LaPtAl6 (space group P4/mmm) by r²SCAN -> states at Fermi level with spin-orbit coupling 0.21 per eV per atom, cohesive energy with spin-orbit coupling 4.47 eV/atom
CsPtUSe3 (space group Cmcm) by r²SCAN+rVV10 -> states at Fermi level with spin-orbit coupling 0.45 per eV per atom
Ba5In4Bi5 (space group P4nc) by r²SCAN+rVV10 -> states at Fermi level with spin-orbit coupling 0.46 per eV per atom
rock salt americium monophosphide by r²SCAN -> states at Fermi level with spin-orbit coupling 1.98 per eV per atom
Ti8AlSb2 (space group C2/m) by r²SCAN -> states at Fermi level with spin-orbit coupling 0.53 per eV per atom
Mn3Ir (space group Pmmn) by r²SCAN -> states at Fermi level with spin-orbit coupling 0.56 per eV per atom, cohesive energy with spin-orbit coupling 4.36 eV/atom
Ru2Ir (space group Cmcm) by r²SCAN -> states at Fermi level with spin-orbit coupling 0.79 per eV per atom, cohesive energy with spin-orbit coupling 6.26 eV/atom
YZn2Sn2 (space group Cmcm) by r²SCAN -> states at Fermi level with spin-orbit coupling 0.26 per eV per atom
Nb6VW (space group Amm2) by r²SCAN -> states at Fermi level with spin-orbit coupling 0.97 per eV per atom, cohesive energy with spin-orbit coupling 6.28 eV/atom
TlPdPu2S4 (space group Cmcm) by r²SCAN -> states at Fermi level with spin-orbit coupling 0.86 per eV per atom
Y3Ga2Sn3 (space group Cmcm) by r²SCAN -> states at Fermi level with spin-orbit coupling 0.29 per eV per atom
HfNb2Cr8Al (space group R3m) by r²SCAN -> states at Fermi level with spin-orbit coupling 0.60 per eV per atom, cohesive energy with spin-orbit coupling 4.07 eV/atom
Sc2Re3Al (space group P63/mmc) by r²SCAN -> states at Fermi level with spin-orbit coupling 0.63 per eV per atom
Ti7Bi4 (space group C2/m) by r²SCAN -> states at Fermi level with spin-orbit coupling 0.60 per eV per atom
Li3Sc2HfS6 (space group C2/m) by r²SCAN -> states at Fermi level with spin-orbit coupling 0.29 per eV per atom, cohesive energy with spin-orbit coupling 4.94 eV/atom
Na2PaTiS4 (space group P2/m) by r²SCAN -> states at Fermi level with spin-orbit coupling 0.04 per eV per atom